DFT results

Compound, Case, Method, Remark, Result
"first transition state in the aqueous cleavage of the Si-O bond of Si(OH)-O at a corner of the cube Si8O12, whose other corners bear H (a cluster model of SiO2) by HF2⁻", "3 further explicit waters, etchant at 1 mol/L, associative path; at this point: Si-F forms", ωB97M-V/SMD//B3LYP-D4, -, Si-O Wiberg bond order (bond to the leaving group) 0.71; intrinsic atomic orbital charge on the central Si 1.90 e; intrinsic atomic orbital charge on the leaving O -1.00 e; Si-F Wiberg bond order (forming bond) 0.20
low-density amorphous structure of InGaZnO4 at 5.24 grams per cubic centimetre, "Ga atom (bonded to 4 O; 3.96 Å from the defect) at interstitial H (charge -1; as H on metal; nearest metals In at 1.7 Å, Ga at 2.7 Å, Zn at 3.0 Å, Zn at 3.3 Å and Ga at 3.5 Å)", r2SCAN, such values missed their lab check; a learned potential made the glass; usually not the lowest form at this charge, quadrupole coupling C_Q of ⁷¹Ga 17.1 MHz; field-gradient asymmetry η 0.27
rutile-type TiO2 with 2 Sc and 2 Sb substituted on the Ti sublattice per 8-formula-unit cell, "stress-free C2/m cell, most stable ordering found, in the frame of the ideal rutile cell with a ≤ b", PBEsol, not checked against measurements, lattice constant a 4.672 Å; lattice constant b 4.672 Å; lattice constant c 3.055 Å; volume per formula unit 33.33 Å³; largest deviation of a cell angle from 90° 1.7 degrees
amorphous SiO2 with 4.1 OH per nm², "reaction C11H19O2* + H* → Hthd at a full inhibitor layer of 2,2,6,6-tetramethyl-3,5-heptanedione (enol) (bound by Hthd + OH* → C11H19O2* + H2O; 1.4 per nm²), 1.45 nm² cell", transition-state theory on HSE06-D3(BJ)//r2SCAN+rVV10, r2SCAN+rVV10 missed its lab check on layers' densities and losses; one patch of a glass that a learned potential made; the reference surface relaxed to a lower form; the slab has a lower form, Arrhenius activation energy of the forward reaction (250 °C) 2.54 eV; log10 of the rate constant of the forward reaction in s⁻¹ (250 °C) -11.3; log10 of the reverse rate constant in s⁻¹ (250 °C) 10.3; Arrhenius activation energy of desorption of the gaseous product (250 °C) 1.09 eV; log10 of the rate constant of desorption of the gaseous product in s⁻¹ (250 °C) 7.0